{"compound": "TlSe-type GaInTe₂", "space_group": "No. 140", "system": "free holes", "method": "HSE06 with spin–orbit coupling", "(PF/τ)_max (300 K) [×10¹⁰ W/(m K² s)]": 5.4, "(PF/τ)_max (600 K) [×10¹⁰ W/(m K² s)]": 11, "(PF/τ)_max (900 K) [×10¹⁰ W/(m K² s)]": 15}
{"compound": "Al₂SrSe₄", "space_group": "No. 66", "method": "DFT-r2SCAN", "dE_g/dT due to thermal expansion at 300 K [meV/K]": 0.00, "thermal-expansion term of the zero-point band-gap renormalisation [meV]": -2, "lattice-expansion term of the band-gap renormalisation at 300 K [meV]": 0.00}
{"compound": "NbSbO₄", "space_group": "No. 52", "system": "n-type conduction", "method": "r²SCAN with spin–orbit coupling", "600 K Seebeck coefficient when doped to 1e+18 carriers per cubic centimeter [μV K⁻¹]": -715, "600 K Seebeck coefficient when doped to 1e+19 carriers per cubic centimeter [μV K⁻¹]": -517, "600 K Seebeck coefficient when doped to 1e+20 carriers per cubic centimeter [μV K⁻¹]": -320, "600 K Seebeck coefficient when doped to 1e+21 carriers per cubic centimeter [μV K⁻¹]": -141}
{"compound": "GaAuTi", "space_group": "No. 216", "method": "DFT-r2SCAN", "highest LO frequency of the IR-active modes [cm⁻¹]": 245}
{"compound": "Zn₂Cu₂Mg₃P₄", "space_group": "No. 164", "method": "r²SCAN with spin–orbit coupling", "remark": "The undoped crystal's own electrons and holes change the coefficient by 10 μV/K or more up to 10²⁰ per cm³ at 300 K, up to 10²⁰ at 600 K and up to 10²⁰ at 900 K, and the second set's often at heavier doping and lower temperature too. Those values, of which some even have their sign reversed, hang on the overlap, and on giving electrons and holes the same relaxation time. r2SCAN can close a real gap. HSE06 gives these bands a gap of 0.13 eV", "intrinsic σ/τ along the a axis at 300 K [×10¹⁸ per Ω m s]": 18, "intrinsic σ/τ along the a axis at 600 K [×10¹⁸ per Ω m s]": 22, "intrinsic σ/τ along the a axis at 900 K [×10¹⁸ per Ω m s]": 27, "c-axis electrical conductivity per relaxation time σ/τ of the undoped material at 300 K [×10¹⁸ per Ω m s]": 6.8, "c-axis electrical conductivity per relaxation time σ/τ of the undoped material at 600 K [×10¹⁸ per Ω m s]": 9.1, "c-axis electrical conductivity per relaxation time σ/τ of the undoped material at 900 K [×10¹⁸ per Ω m s]": 12}
{"compound": "Cs2Pb(NO3)2Cl2", "space_group": "I41/amd", "method": "DFT-r2SCAN", "average second-order on-site IFC of Cs atoms [N/m]": 24, "average second-order on-site IFC of Pb atoms [N/m]": 74, "average second-order on-site IFC of N atoms [N/m]": 925, "average second-order on-site IFC of Cl atoms [N/m]": 35, "average second-order on-site IFC of O atoms [N/m]": 366}
{"compound": "Cd₂HgSeS₂", "space_group": "No. 36", "system": "at 300 K", "method": "r²SCAN+rVV10", "lattice thermal conductivity κ_L of an individual 100 nm crystallite along the a axis [W m-1 K-1]": 0.65, "lattice thermal conductivity κ_L of an individual 100 nm crystallite along the b axis [W m-1 K-1]": 0.74, "grain-interior phonon thermal conductivity parallel to c at 100 nm grain size [W m-1 K-1]": 0.88}
{"compound": "GeF₃", "space_group": "No. 225", "method": "DFT-r2SCAN", "remark": "has imaginary modes", "lowest phonon frequency ω_min (imaginary shown as negative) [cm⁻¹]": -91, "max. phonon frequency [cm⁻¹]": 658, "highest zone-centre LO frequency [cm⁻¹]": 644}